1. the gas-phase abstraction Ru(cod)(CO)3 + OH → Ru(cyclo[CH2CH2CHCHCH2CHCHCH])(CO)3 + H2O, cod: 1,5-cyclooctadiene: transition-state theory with Eckart tunneling on PW6B95-D3(BJ)//ωB97X-D3(BJ) (remark: not checked against measurements; overstated, as the saddle lies below the reactants) log10 of the high-pressure-limit rate constant (cm³ molecule⁻¹ s⁻¹) at 100 °C -9.5, log10 of the high-pressure-limit rate constant (cm³ molecule⁻¹ s⁻¹) at 200 °C -9.9, log10 of the high-pressure-limit rate constant (cm³ molecule⁻¹ s⁻¹) at 300 °C -10.4, log10 of the high-pressure-limit rate constant (cm³ molecule⁻¹ s⁻¹) at 400 °C -10.6